Calculated properties

crystal, space group, theory, formation energy [eV/atom]
tetragonal InMn2O4, I4_1/amd, r2SCAN+U, -1.93
monoclinic Au2La6N, P2_1/c, r²SCAN, -0.76
orthorhombic Ga5Ru2La, Immm, r²SCAN, -0.47
orthorhombic Pt2Mo, Cmcm, r²SCAN, -0.37
cubic ZnRuCoTi, F-43m, r²SCAN, -0.31
Mg2ZrRh4Ga, P4/mmm, r²SCAN, -0.80
monoclinic AlHBr4, C2/c, r2SCAN+rVV10, -0.86
monoclinic RhScCa2O6, P2_1/c, r²SCAN, -2.58
orthorhombic RhNi2Nb, Pmmn, r²SCAN, -0.38
orthorhombic ScNa2SbS4, Imma, r²SCAN, -1.38
orthorhombic Bi3NaO4Br2, Amm2, r²SCAN, -1.43
Sc5Ag2, Ibam, r²SCAN, -0.10
antiperovskite AlTb3C, -, r²SCAN, -0.50
hexagonal MoP, -, r²SCAN, -0.71
Zn2GeBr6, C2/c, r2SCAN+rVV10, -0.82
monoclinic U2Tl3LiSe6, C2/m, r2SCAN+rVV10, -1.15